Simulation summary

L12 PtPd3 (space group Pm-3m) (-3% biaxial strain in the (001) plane) was studied in EAM (force field), where its elastic strain energy equals 17.68 meV atom⁻¹ and its half-trace of the in-plane stress tensor (compression negative) equals -6.641 GPa. SrSnO₃ (space group #74) (shear strain of +1.5% between the [010] and [100] directions) was studied in PET-MAD-S 1.6 (machine-learned potential), where its elastic strain energy equals 0.307 meV atom⁻¹ and its τ_shear equals 0.635 GPa. Within r2SCAN+rVV10, InSe (space group C2/m) (+0.75% biaxial strain in the (100) plane) (remark: doubtful: it relaxed to a cell whose proportions differ from the given one's by over 8%) is found to have an elastic strain energy of 0.529 meV atom⁻¹ and a half-trace of the in-plane stress tensor (compression negative) of 0.419 GPa. NbAs (space group #109) (+1.2% isotropic strain within the (100) plane) was studied in HSE, where its elastic strain energy equals 4.839 meV atom⁻¹ and its half-trace of the in-plane stress tensor (compression negative) equals 3.218 GPa. Within GGA-PBEsol, CsH₂N (space group #8) (+2% isotropic strain within the (100) plane) is found to have an elastic strain energy of 0.806 meV atom⁻¹ and a half-trace of the in-plane stress tensor (compression negative) of 0.337 GPa. orthorhombic ZnGeN2 (space group Pna21) (+2.25% biaxial strain in the (001) plane) was studied in GGA-PBEsol, where its elastic strain energy equals 13.46 meV atom⁻¹ and its half-trace of the in-plane stress tensor (compression negative) equals 8.152 GPa. Within GGA-PBEsol, BeAg₂TiS₄ (space group #121) (ε_[100] = -3%, uniaxial) is found to have an elastic strain energy of 1.860 meV atom⁻¹ and a longitudinal stress in uniaxial tension (+) or compression (−) of -0.983 GPa. Within SCAN, AlNbO₄ (space group #65) (ε_[100] = -1.5%, uniaxial) is found to have an elastic strain energy of 4.856 meV atom⁻¹ and a longitudinal stress in uniaxial tension (+) or compression (−) of -9.579 GPa. Si₃Ge₇ (space group #160) (+2% isotropic strain within the (0001) plane) was studied in AM05, where its elastic strain energy equals 9.481 meV atom⁻¹ and its half-trace of the in-plane stress tensor (compression negative) equals 3.292 GPa. Within r2SCAN+SOC, InP (shear strain of +3.6% between the [110] and [001] directions) is found to have an elastic strain energy of 4.781 meV atom⁻¹ and a τ_shear of 1.653 GPa. Within EAM (force field), PtAg₃ (space group #221) (+1% isotropic strain within the (111) plane) is found to have an elastic strain energy of 2.235 meV atom⁻¹ and a half-trace of the in-plane stress tensor (compression negative) of 2.170 GPa. Ba₂HfSe₄ (space group #139) (+1.5% isotropic strain within the (001) plane) was studied in mBEEF, where its elastic strain energy equals 4.172 meV atom⁻¹ and its half-trace of the in-plane stress tensor (compression negative) equals 1.464 GPa. Within PET-OMat-S+D3(BJ) (machine-learned potential), ScI₃ (space group #148) (+1.5% isotropic strain within the (0001) plane) is found to have an elastic strain energy of 2.294 meV atom⁻¹ and a half-trace of the in-plane stress tensor (compression negative) of 0.624 GPa. Within r2SCAN+rVV10, Ge₂S₃ (space group #148) (under uniaxial strain of +2% in the [0001] direction, other dimensions fixed) is found to have an elastic strain energy of 0.453 meV atom⁻¹ and a longitudinal stress in uniaxial tension (+) or compression (−) of 0.316 GPa. Within LDA, InAlPAs (space group Pmm2) (-1.2% biaxial strain in the (010) plane) is found to have an elastic strain energy of 3.200 meV atom⁻¹ and a half-trace of the in-plane stress tensor (compression negative) of -1.730 GPa. Si₃GeSn₂ (space group #119) (+1% isotropic strain within the (001) plane) was studied in GGA-PBEsol, where its elastic strain energy equals 1.636 meV atom⁻¹ and its half-trace of the in-plane stress tensor (compression negative) equals 1.091 GPa.